DFT results

TiTa4W5 (P4/mmm) by PBEsol → lowest optical phonon at the zone centre (negative if imaginary) 39.53 cm⁻¹
NiVO4 (C2/m) by SevenNet-0 (machine-learned potential) → lowest optical phonon at the zone centre (negative if imaginary) 88.60 cm⁻¹
SrAg$_{2}$Te$_{2}$ (I4/mmm, tetragonal) by PET-OMAD-S (machine-learned potential) → lowest optical phonon at the zone centre (negative if imaginary) 67.29 cm⁻¹
LiBaGaP$_{2}$ (C2/m, monoclinic) by PET-OMat-S (machine-learned potential) → lowest optical phonon at the zone centre (negative if imaginary) 59.79 cm⁻¹
ReSeTe (P-1, triclinic) by MACE-MPA-0+D3(BJ) (machine-learned potential) → lowest optical phonon at the zone centre (negative if imaginary) 78.94 cm⁻¹
CaCo$_{4}$In$_{6}$ (I-42m, tetragonal) by PBEsol → lowest optical phonon at the zone centre (negative if imaginary) 46.51 cm⁻¹
ScBiTe$_{3}$ (R3m, rhombohedral) by rVV10 → lowest optical phonon at the zone centre (negative if imaginary) 37.93 cm⁻¹
Na$_{3}$CrO$_{4}$ (I-42m, tetragonal) by PBEsol → lowest optical phonon at the zone centre (negative if imaginary) 129.4 cm⁻¹
MgHgO$_{2}$ (C2/c, monoclinic) by MACE-MPA-0 (machine-learned potential) → lowest optical phonon at the zone centre (negative if imaginary) 45.77 cm⁻¹
AgAl$_{5}$ (P-3m1, trigonal) by PBEsol → lowest optical phonon at the zone centre (negative if imaginary) 63.17 cm⁻¹
Ta$_{3}$V$_{3}$Rh$_{2}$ (R32, rhombohedral) by MACE-MPA-0 (machine-learned potential) → lowest optical phonon at the zone centre (negative if imaginary) 96.27 cm⁻¹
YSc$_{2}$Al$_{6}$ (P6/mmm, hexagonal) by PET-OMat-S (machine-learned potential) → lowest optical phonon at the zone centre (negative if imaginary) 139.8 cm⁻¹
GaAlS$_{3}$ (Cmc2$_{1}$, orthorhombic) by rVV10 → lowest optical phonon at the zone centre (negative if imaginary) 63.24 cm⁻¹
MgSc$_{2}$Pt$_{2}$ (P4/mbm, tetragonal) by PBEsol → lowest optical phonon at the zone centre (negative if imaginary) 47.46 cm⁻¹
Mo$_{5}$Ir$_{4}$Ni (P4/mmm, tetragonal) by SevenNet-0 (machine-learned potential) → lowest optical phonon at the zone centre (negative if imaginary) 36.20 cm⁻¹
AgCu$_{2}$Al$_{4}$ (I4mm, tetragonal) by PET-MAD-S 1.6 (machine-learned potential) → lowest optical phonon at the zone centre (negative if imaginary) 39.54 cm⁻¹